Simulation summary

Zn4Se3S [Pmm2] by r²SCAN+rVV10 -> total magnetic moment per atom 0.00 μB/atom
Ni2VGa [Fm-3m] by r2SCAN meta-GGA -> heat of formation -0.30 eV per atom
Ba3Sc4O9 [R-3m], Br in an interstitial position by the study of a defect (r²SCAN, against HSE06's band edges) -> mid-gap defect formation energy in the most favourable chemical-potential limit 5.05 eV
TbBr (terbium monobromide) [R-3m] by r²SCAN+rVV10 (remark: 4f moments left out) -> total magnetic moment per atom 0.00 μB/atom
Be8Sn7SiAs12P4 [P1], (01-1) face by r2SCAN meta-GGA (remark: may be polar) -> surface energy per unit area 0.96 J/m2
Hf2Si (dihafnium silicide) [I4/mcm], (312) face by DFT (PBEsol) -> WF 3.88 eV
Mg2Cd3Se5 [Cmc21] by the study of doping limits (r²SCAN+rVV10, against HSE06's band edges) -> p-type doping limit above the VBM 0.06 eV, n-type doping limit (E_CBM − EF) -0.47 eV
Cu2GeSe2S [Cmc21] by an optimally tuned hybrid (PBE-based, with a spin-orbit correction) -> calculated difference between the minimum direct gap and the fundamental gap with the optimally tuned hybrid functional 0.00 eV
Ba15CdO4F24 [Cm], (201) face by r2SCAN meta-GGA -> surface energy per unit area 0.38 J/m2
Ba7CaLa16Cu4Pt4O40 [P1] by r²SCAN+U (remark: the magnetic order is undecided) -> total magnetic moment per atom 0.06 μB/atom
FeSn2 [I4/mcm], (110) surface by RPBE -> DFT-RPBE adsorption energy E_ads of H -0.20 eV, ΔE_OH* (RPBE) -0.14 eV, E_ads(H) − E_ads(OH) (RPBE) -0.05 eV
Sc4O [P2/m], (102) surface by r2SCAN meta-GGA -> surface energy per unit area 1.18 J/m2
AuSiP [R3m] by r²SCAN+rVV10 -> V/N 20.0 A^3/atom
Sc2CoAl4Ge2 [I4/mmm] by r2SCAN meta-GGA -> density 4.41 g/cm³, energy relative to competing phases -44 meV per atom, atomisation energy per atom 4.50 eV per atom, D(EF) 0.22 per eV per atom
MgZn2S3 [Cmc21], interstitial Li by a hydrogen-like model (on r²SCAN's band mass) (remark: a hydrogen-like estimate) -> donor level below the CBM 0.05 eV, depth of the defect's deepest level from the nearer band edge 0.05 eV
half-Heusler LiZnAs [F-43m] by HSE06 hybrid DFT -> total magnetic moment per atom 0.00 μB/atom
AgCuAl2Te4 [I-4] by r²SCAN+rVV10 -> density 5.34 g/cm³, energy relative to competing phases 6 meV per atom, atomisation energy per atom 3.48 eV per atom
Sc2Te [Pnma] by r2SCAN meta-GGA -> shear modulus μ 42 GPa, tensile modulus 106 GPa
Cu3Ta7O19 [P63/m] by r²SCAN, harmonic -> lowest Γ-point optical phonon frequency (r2SCAN, negative if imaginary) 13 cm-1, r2SCAN maximum zone-center phonon frequency without the nonanalytic correction 997 cm-1, lowest cell-doubling phonon frequency (r2SCAN, negative if imaginary) 7 cm-1, largest imaginary phonon frequency (r2SCAN, given as negative, 0 if none) -27 cm-1, maximum phonon frequency (r2SCAN) 997 cm-1
BeGeAsP [Cc] by HSE06 hybrid DFT -> calculated electronic band gap 1.39 eV
Mo8BrF47 [I4mm], (211) face by r²SCAN+rVV10 -> surface energy per unit area 0.02 J/m2
HfGe2 (hafnium digermanide) [Cmcm], (021) face by r2SCAN meta-GGA (remark: on (021), O next to Hf, H to Ge) -> dissociation barrier of adsorbed H2O (r2SCAN) 0.40 eV, ETS for H2O dissociation in r2SCAN -0.251 eV
Sc3CrO6 [R-3] by HSE06 hybrid DFT (remark: the magnetic order is undecided) -> site magnetic moment (max.) 2.47 μB, μ_0M_s 0.00 T, FM stabilisation energy against the most favourable competing order 0.0 meV per magnetic atom
Zr2Pd2Au [Cmcm] by r2SCAN meta-GGA -> total magnetic moment per atom 0.00 μB/atom